| formula | symmetry | theory | remark | E<sub>f</sub> [eV atom⁻¹] |
|---|---|---|---|---|
| CsAgCdS2 | P2/c | DFT-LDA | doubtful: it includes the strain energy of another functional's geometry | -0.7 |